Calculated properties

Cr(acac)3 adsorbed on α-cristobalite SiO2(101) with 4.9 single silanols per nm² (adsorbed as the whole molecule, 0.61 per square nanometre) was studied in r2SCAN+rVV10, where its shortest hydrogen bond (O-H···O, from the surface's H to the acceptor) equals 1.75 Å, its largest change in Cr-O bond length on adsorption equals 0.021 Å and its largest change in C-O bond length on adsorption equals 0.019 Å.
SiGe (F-43m) at a substitutional Sb doping level of 8.7×10²⁰ cm⁻³ (Ge-site dopant fraction x = 3.7%) (ordered alloy, neutral dopants in a periodic supercell, undoped r2SCAN lattice parameters, without SOC) was studied in r²SCAN (remark: the same calculation in HSE06 missed its lab check), where its Fermi level above the valence band edge equals 1.019 eV, its optical effective mass of the electrons equals 0.379 m_e and its unscreened plasma energy equals 1.78 eV.
Within r2SCAN+rVV10, S-substitutional Br in freestanding ML 1T-ZrS$_{2}$ (remark: a shallow level, mostly set by the cell's size; depends on the cell's size; such values missed their lab check) is found to have a transition level above valence band (+1/0) of 1.33 eV, a transition level below conduction band (+1/0) of 0.21 eV and a transition level relative to the vacuum level (+1/0) of -5.47 eV.
Within r2SCAN with spin–orbit coupling, BiSnK$_{2}$ in Pbcm (after r2SCAN structural relaxation, unit cell with c < a < b) (remark: without dispersion, so weakly bound layers or chains may lie too far apart) is found to have a mean Fermi velocity of 7.15 ×10⁵ m/s.
Within transition-state theory with Eckart tunneling on PW6B95-D3(BJ)//ωB97X-D3(BJ), MoOCl$_{4}$ + SiH(CH$_{3}$)$_{3}$ → MoH(O)Cl$_{3}$ + SiCl(CH$_{3}$)$_{3}$ (gas-phase ligand exchange) (remark: not checked against measurements) is found to have a log10 of the rate constant in cm³ molecule⁻¹ s⁻¹ (100 °C, high-pressure limit) of -20.9, a log10 of the rate constant in cm³ molecule⁻¹ s⁻¹ (200 °C, high-pressure limit) of -19.6, a log10 of the rate constant in cm³ molecule⁻¹ s⁻¹ (300 °C, high-pressure limit) of -18.8 and a log10 of the rate constant in cm³ molecule⁻¹ s⁻¹ (400 °C, high-pressure limit) of -18.1.
Within ωB97M(2) with measured sublimation enthalpies, the reaction Co(CH2CHCH2)(CO)3(g) → Co(s) + C2H4(g) + 1/2 C2H2(g) + 3 CO(g) (remark: the same calculation in ωB97M-V missed its lab check) is found to have a reaction enthalpy at 298 K of 4.91 eV.
Within ωB97M-V/C-PCM//B3LYP-D4, the aqueous cleavage of the Si-O bond of SiF3-OGe(OH)3 (a cluster model of SiGe's oxide) by HF2⁻ (3 further explicit waters, etchant at 1 mol/L, a second alternative to the lowest path found, associative path) (remark: this method missed its lab check; rough, as a constrained structure stands in for a saddle) is found to have a Gibbs energy barrier at 25 °C (largest rise from the reactants or any minimum reached first) of 26.4 kJ/mol.
Within harmonic transition-state theory on r2SCAN+rVV10//rev-vdW-DF2, the reaction CH2C(CH)OH* → CH2C(CH)O* + H* on Pt(111) (remark: the same calculation in rev-vdW-DF2 missed its lab check on barriers) is found to have a log10 of the forward rate constant in s⁻¹ (200 °C) of 5.5, a log10 of the forward rate constant in s⁻¹ (300 °C) of 6.9, a log10 of the forward rate constant in s⁻¹ (400 °C) of 7.9 and a log10 of the backward rate constant in s⁻¹ (300 °C, per site at unit coverages) of 6.9.